Computed values

| Formula | Case | Theory | Remark | E_initial w.r.t. isolated dangling bond (q = 0) + H₂(g) + hole at the Si₀.₂₅Ge₀.₇₅ VB edge [eV] | Energy of the transition state measured from the separated neutral dangling bond, H₂ gas molecule and hole at the top of the Si₀.₂₅Ge₀.₇₅ valence band [eV] | Relative energy of the final state (zero = isolated neutral dangling bond + H₂ gas + hole at E_V of Si₀.₂₅Ge₀.₇₅) [eV] |
|---|---|---|---|---|---|---|
| a Ge dangling bond (backed by two Ge and one Si) near the interface of SiO2 on relaxed Si0.25Ge0.75(001) | 0.5 Å into the Si0.25Ge0.75 from interface 2, total charge +1, reaction: Ge-H + H on an anion → bare Ge + H2 | r²SCAN | one path at one site in one model; the same calculation in HSE06 missed its lab check | 0.49 | 0.84 | 0.49 |